formula; symmetry; functional; remark; formation energy [eV/atom]
BiSbSe2Te; R3m; PBE+D3(BJ); -; -0.25
Sr2Hf2Pb2Bi; Cc; PW91; doubtful: it includes the strain energy of another functional's geometry; -0.27